Calculated properties

1. thermal ALD of TiN on N/Ti-terminated TiN(100) from Ti(CH3)2Cp2, then NH3, doses: 10 Pa for 2 s then 100 Pa for 10 s, with 5 s purges: a mean-field microkinetic model on optB88-vdW//rev-vdW-DF2 (worse than guessing on published processes) (remark: this model missed its lab check; the model lacks some of a nitride's states, so a lack of growth may be false; the model has no sink for the precursor's carbon, so any that stays limits growth; self-limited growth, with solid C favoured) net N deposition per ALD cycle at 400 °C 2.2 atoms/nm², net Ti deposition per ALD cycle at 400 °C 2.2 atoms/nm²
2. two-step thermal ALD of TaN (TaI₅ pulse, then NH₃ pulse) on N-terminated ε-TaN(10-11), doses: 10 Pa for 2 s then 100 Pa for 10 s, with 5 s purges: a mean-field microkinetic model on r²SCAN+rVV10//rev-vdW-DF2 (worse than guessing on published processes) (remark: this model missed its lab check; the model lacks some of a nitride's states, so a lack of growth may be false; no growth of TaN; that may be false, as this functional puts deposition too far uphill) net N deposition per ALD cycle at 100 °C 0.019 atoms/nm², net Ta deposition per ALD cycle at 100 °C 0.00 atoms/nm², net N deposition per ALD cycle at 200 °C 0.00 atoms/nm², net Ta deposition per ALD cycle at 200 °C 0.00 atoms/nm², net N deposition per ALD cycle at 300 °C 0.00 atoms/nm², net Ta deposition per ALD cycle at 300 °C 0.00 atoms/nm²